crystal; symmetry; functional; remark; enthalpy of formation [eV/atom]; measured
rhombohedral perovskite AlLaO3; -; DFT (r2SCAN); -; -3.7; formation enthalpy -3588 kJ/mol for La2Al2O6 (298 K)
chalcopyrite GaAgS2; I-42d; r2SCAN+D4; -; -0.7; formation enthalpy -302.8 kJ/mol (298 K, EMF)
Al3Ni; R-3m; SevenNet-0 (machine-learned potential); -; -0.3; Al3Ni (ε, Pnma): formation enthalpy -150.7 kJ/mol
RbKTl4Bi2; R-3m; DFT (LDA); doubtful: it includes the strain energy of another functional's geometry; -0.2; -
GaBAl6N8; Pm; optB88-vdW; doubtful: it includes the strain energy of another functional's geometry; -1.4; -
ordered Sn0.25Ge0.75O2; P2/m; revTPSS; doubtful: it includes the strain energy of another functional's geometry; -1.7; -
SnTiSe4; C2/m; PBE+D3(BJ); -; -0.7; -
Al5In2AsP6; Cm; DFT (LDA); doubtful: it includes the strain energy of another functional's geometry; -0.5; -